First-principles data

Compound	Symmetry	Case	Method	Remark	Highest-frequency Γ mode without LO–TO splitting [cm-1]	observed
Ti$_{3}$Se (titanium selenide)	Cmcm	-	HSE06	without LO-TO splitting	320	-
Ni$_{12}$SnSi$_{3}$ (nickel tin silicide)	P4/mmm	-	PBEsol	without LO-TO splitting	337	-
CdGa$_{4}$O$_{7}$ (cadmium gallium oxide)	C2/c	-	MACE-MPA-0 (machine-learned potential)	without LO-TO splitting	726	-
TiNbSi$_{2}$As$_{2}$	P4mm	-	PET-OMAD-S (machine-learned potential)	without LO-TO splitting	411	-
Eu$_{2}$CuH$_{6}$ (europium copper hydride)	P-3m1	-	PBEsol	without LO-TO splitting	1191	-
intermetallic VNi$_{7}$	P-6m2	-	MACE-MPA-0 (machine-learned potential)	without LO-TO splitting	285	-
GdPt$_{3}$Ge (gadolinium platinum germanide)	P4mm	-	PBEsol	without LO-TO splitting	301	-
Zn$_{2}$SiSe$_{4}$	Fd-3m	-	optPBE-vdW	without LO-TO splitting	324	-
hcp magnesium	-	under biaxial strain of +3% in the (0001) plane, other dimensions fixed	PET-OMat-S (machine-learned potential)	without LO-TO splitting	233	unstrained Mg (hcp, P63/mmc): highest zone-centre phonon 7.23 THz (290 K, Γ3+ mode, from force-constant fit to measured phonon data)
Pd$_{8}$AuGe$_{2}$ (palladium gold germanide)	C2/m	-	MACE-MPA-0 (machine-learned potential)	without LO-TO splitting	227	-
zinc metasilicate	R32	-	PBEsol	without LO-TO splitting	795	-
BeHg2SSe2	Imm2	-	r²SCAN	without LO-TO splitting	477	-